Ir-Pd-Pt compound IrPd7Pt4 (P-3m1) | DFT (r2SCAN) | 5d orbital population per Ir atom (occupied states) 7.8 | Ir 5d-band center vs. EF (occupied states) -3.43 eV | 4d orbital population per Pd atom (occupied states) 9.2 | Pd 4d-band center vs. EF (occupied states) -2.73 eV | 5d orbital population per Pt atom (occupied states) 8.9 | Pt 5d-band center vs. EF (occupied states) -3.27 eV
C18H8Cl2CuI2N2O2 (P2_1/c) | r2SCAN+rVV10 | 3p orbital population per Cl atom (occupied states) 5.1 | occupied Cl 3p band centre relative to the VBM -4.06 eV
LaAuZn2Ge (lanthanum gold zinc germanide) (I4mm) | DFT (r2SCAN) | 3d orbital population per Zn atom (occupied states) 10 | Zn 3d-band center vs. EF (occupied states) -7.51 eV | 4s orbital population per Ge atom (occupied states) 1.5 | Ge 4s-band center vs. EF (occupied states) -8.78 eV | 4p orbital population per Ge atom (occupied states) 3.5 | Ge 4p-band center vs. EF (occupied states) -2.89 eV
C5H4O2S3 (P2_1/c) | r2SCAN+rVV10 | 2p orbital population per C atom (occupied states) 2.4 | occupied C 2p band centre relative to the VBM -6.18 eV | 1s orbital population per H atom (occupied states) 0.6 | occupied H 1s band centre relative to the VBM -6.13 eV | 2p orbital population per O atom (occupied states) 4.0 | occupied O 2p band centre relative to the VBM -5.49 eV
C4H11N2O6P (P2_1) | r2SCAN+rVV10 | 2p orbital population per C atom (occupied states) 2.3 | occupied C 2p band centre relative to the VBM -5.16 eV | 1s orbital population per H atom (occupied states) 0.6 | occupied H 1s band centre relative to the VBM -5.55 eV | 3p orbital population per P atom (occupied states) 1.5 | occupied P 3p band centre relative to the VBM -5.04 eV
LiYbBO3 (P21/c) | DFT (r2SCAN) | 2p orbital population per O atom (occupied states) 5.0 | occupied O 2p band centre relative to the VBM -7.53 eV
C13H12Cl2O5 (P2_1) | r2SCAN+rVV10 | 2p orbital population per C atom (occupied states) 2.6 | occupied C 2p band centre relative to the VBM -5.40 eV | 1s orbital population per H atom (occupied states) 0.6 | occupied H 1s band centre relative to the VBM -5.83 eV | 2p orbital population per O atom (occupied states) 4.4 | occupied O 2p band centre relative to the VBM -4.62 eV
ScCo2ZnGe2 (scandium cobalt zinc germanide) (P-3m1) | DFT (r2SCAN) | 3d orbital population per Sc atom (occupied states) 1.9 | Sc 3d-band center vs. EF (occupied states) -2.26 eV | 3d orbital population per Co atom (occupied states) 8.1 | Co 3d-band center vs. EF (occupied states) -1.90 eV | 3d orbital population per Zn atom (occupied states) 9.9 | Zn 3d-band center vs. EF (occupied states) -7.81 eV
Cu2CdGeTe2S2 (Fmm2) | DFT (r2SCAN) | 4p orbital population per Ge atom (occupied states) 2.3 | 5s orbital population per Te atom (occupied states) 1.8 | occupied Te 5s band centre relative to the VBM -11.69 eV | 5p orbital population per Te atom (occupied states) 4.6 | occupied Te 5p band centre relative to the VBM -3.16 eV | 3p orbital population per S atom (occupied states) 4.8
K2Zn4Mn2Si4O15 (Imm2) | r2SCAN+U | 3p orbital population per Si atom (occupied states) 0.9 | occupied Si 3p band centre relative to the VBM -5.55 eV | 2p orbital population per O atom (occupied states) 5.3 | occupied O 2p band centre relative to the VBM -4.15 eV
La-Rh-Ga compound LaRhGa2 (Cmcm) | DFT (r2SCAN) | 4s orbital population per Ga atom (occupied states) 1.1 | Ga 4s-band center vs. EF (occupied states) -6.68 eV | 4p orbital population per Ga atom (occupied states) 2.0 | Ga 4p-band center vs. EF (occupied states) -2.87 eV
C9H10BF4NO2 (P-1) | r2SCAN+rVV10 | 2p orbital population per C atom (occupied states) 2.7 | occupied C 2p band centre relative to the VBM -4.66 eV | 1s orbital population per H atom (occupied states) 0.6 | occupied H 1s band centre relative to the VBM -6.34 eV | 2p orbital population per B atom (occupied states) 0.8 | occupied B 2p band centre relative to the VBM -6.83 eV